Computed values

| formula | symmetry | system | method | remark | result | expt. |
|---|---|---|---|---|---|---|
| tetragonal MgLi2SnTe4 | I-4, no. 82 | - | GGA-PBEsol | - | frequency of the lowest Γ-point optical mode (negative values denote imaginary frequencies) 36.20 cm-1 | - |
| monoclinic ZrO2 | P21/c | at 10 GPa | GGA-PBEsol | - | frequency of the lowest Γ-point optical mode (negative values denote imaginary frequencies) 184.1 cm-1; lattice thermal conductivity (κxx + κyy + κzz)/3 at 300 K 16.11 W m⁻¹ K⁻¹; average κL at 300 K (isotopically pure) 16.33 W m⁻¹ K⁻¹ | ZrO2 (monoclinic, P21/c): thermal conductivity = 7.1 W/(m K) (ceramic, 298 K, undoped) |
| orthorhombic K4PdPtH4 | Cmmm, no. 65 | - | PET-MAD-S 1.6 (machine-learned potential) | - | frequency of the lowest Γ-point optical mode (negative values denote imaginary frequencies) 44.59 cm-1 | - |
| rhombohedral Li2CdZnSb2 | R3m, no. 160 | - | DFT-LDA | - | frequency of the lowest Γ-point optical mode (negative values denote imaginary frequencies) 27.42 cm-1 | - |
| rhombohedral ZrTeHBr | R3m, no. 160 | fixed ZrTeHI cell | rVV10 | - | frequency of the lowest Γ-point optical mode (negative values denote imaginary frequencies) 95.16 cm-1 | - |
| triclinic Bi4O7 | P-1, no. 2 | +3% (100) biaxial strain | r2SCAN meta-GGA | - | frequency of the lowest Γ-point optical mode (negative values denote imaginary frequencies) 37.35 cm-1; average electronic part of the relative permittivity 5.938; orientationally averaged refractive index in the long-wavelength limit 2.437 | - |
| rhombohedral MgHfN2 | R-3m, no. 166 | pressure: 2.5 GPa | GGA-PBEsol | - | frequency of the lowest Γ-point optical mode (negative values denote imaginary frequencies) 166.8 cm-1 | - |
| Mn3Pb | Pm-3m | - | SevenNet-0 (machine-learned potential) | not the ground state | frequency of the lowest Γ-point optical mode (negative values denote imaginary frequencies) 121.3 cm-1 | - |
| trigonal InAl5As3Bi3 | P3m1, no. 156 | - | PET-OMAD-S (machine-learned potential) | - | frequency of the lowest Γ-point optical mode (negative values denote imaginary frequencies) 25.35 cm-1; lattice thermal conductivity (κxx + κyy + κzz)/3 at 300 K 6.765 W m⁻¹ K⁻¹; lattice contribution to the thermal conductivity normal to the c axis at 300 K 7.669 W m⁻¹ K⁻¹; lattice thermal conductivity parallel to c (300 K) 4.955 W m⁻¹ K⁻¹; average κL at 300 K (isotopically pure) 6.766 W m⁻¹ K⁻¹ | - |
| FeNi7 | Fm-3m | - | MEAM (force field) | - | frequency of the lowest Γ-point optical mode (negative values denote imaginary frequencies) 150.2 cm-1 | - |
| orthorhombic Sc2TiN | Immm, no. 71 | fixed Sc2ZrN cell | GGA-PBEsol | - | frequency of the lowest Γ-point optical mode (negative values denote imaginary frequencies) 151.1 cm-1 | - |
| HfCoNiSi2 | I-4m2 | - | r2SCAN meta-GGA | - | frequency of the lowest Γ-point optical mode (negative values denote imaginary frequencies) 134.9 cm-1 | - |
| tetragonal TiTaCd2 | P4/mmm, no. 123 | - | GGA-PBEsol | - | frequency of the lowest Γ-point optical mode (negative values denote imaginary frequencies) 88.96 cm-1 | - |
| orthorhombic Ti2TaAl9 | Fmmm, no. 69 | - | EAM (force field) | doubtful: it relaxed to a cell whose proportions differ from the given one's by over 8% | frequency of the lowest Γ-point optical mode (negative values denote imaginary frequencies) -33.03 cm-1 | - |
| orthorhombic Ga2AlP3 | Cmc2_1, no. 36 | - | GGA-PBEsol | - | frequency of the lowest Γ-point optical mode (negative values denote imaginary frequencies) 79.23 cm-1; lattice thermal conductivity (κxx + κyy + κzz)/3 at 300 K 47.09 W m⁻¹ K⁻¹; average κL at 300 K (isotopically pure) 47.97 W m⁻¹ K⁻¹ | - |
| monoclinic Ba2SrCaTe4 | P2/m, no. 10 | - | PET-MAD-S 1.6+D3(BJ) (machine-learned potential) | - | frequency of the lowest Γ-point optical mode (negative values denote imaginary frequencies) 44.02 cm-1; lattice thermal conductivity (κxx + κyy + κzz)/3 at 300 K 4.432 W m⁻¹ K⁻¹; average κL at 300 K (isotopically pure) 4.502 W m⁻¹ K⁻¹ | - |